Simulation summary

r2SCAN+SOC gives holes in ZnIn2SeS3 in P1 a S at carrier concentration 1e+18 cm⁻³ and T = 900 K of 721 uV/K, a S at carrier concentration 1e+19 cm⁻³ and T = 900 K of 523 uV/K, a S at carrier concentration 1e+20 cm⁻³ and T = 900 K of 331 uV/K and a S at carrier concentration 1e+21 cm⁻³ and T = 900 K of 167 uV/K.

r2SCAN+SOC gives hole carriers in C₈HCsN₄O₂ in P1̄, no. 2 a S at carrier concentration 1e+18 cm⁻³ and T = 900 K of 763 uV/K, a S at carrier concentration 1e+19 cm⁻³ and T = 900 K of 565 uV/K, a S at carrier concentration 1e+20 cm⁻³ and T = 900 K of 366 uV/K and a S at carrier concentration 1e+21 cm⁻³ and T = 900 K of 164 uV/K.